First-principles data

DFT-PBEsol gives Ti on C's site in 4H-SiC (space group P63mc) (4H polytype, hexagonal (h) C site, charge +1, 1 unpaired electron, Ti relaxed off the site, like an interstitial beside a vacancy) (remark: from a small supercell, whose images affect the defect strongly) a smallest eigenvalue of the on-site force-constant matrix of Ti of 19.0 eV/Å², an intermediate principal value of the onsite force-constant tensor Φ_ii of the titanium atom of 28.7 eV/Å² and a largest eigenvalue of the on-site force-constant matrix of Ti of 28.8 eV/Å².